Task: estimate the r2SCAN+rVV10 result for the reaction O-H* + Ge2H6 → O-GeH2(GeH3)* + H2 on amorphous SiO2 with 4.1 OH per nm² (1.45 nm² cell) (remark: one patch of a glass that a learned potential made; the slab has a lower form).
Answer: q_B(reacting O, TS) from Bader charge analysis -1.57 e and q_B(reacting Ge, TS) from Bader charge analysis 1.11 e

Q: What does r2SCAN+rVV10 give for the reaction O-H* + MoF6 → O-MoF5* + HF at a full inhibitor layer of acetic acid (bound by AcOH + OH* → C2H3O2* + H2O; 5.4 per nm²), less one molecule per cell, on a-Al2O3 (7.2 OH/nm²) (1.11 nm² surface unit cell) (remark: one patch of a glass that a learned potential made; the reference layer relaxed to a lower form; the slab has a lower form)?
A: The q_B(reacting O, TS) from Bader charge analysis is -1.41 e, the q_B(reacting H, TS) from Bader charge analysis is 0.68 e, the q_B(reacting Mo, TS) from Bader charge analysis is 3.13 e and the q_B(reacting F, TS) from Bader charge analysis is -0.69 e.

Task: estimate the r2SCAN+rVV10 result for the etch step *Hf + *OH + HBr(g) → *Hf-Br + H2O(g) (HBr turning OH into H2O) on aminated monoclinic HfO2(001), with 3.8 bridging NH2 and 3.8 bridging OH per nm² (surface unit cell of 1.06 nm²) (remark: the surface is metastable, as it has a lower form).
Answer: Bader charge of the reacting O atom in the activated complex -1.31 e, Bader charge of the reacting Br atom in the activated complex -0.46 e and Bader charge of the reacting H atom in the activated complex 0.37 e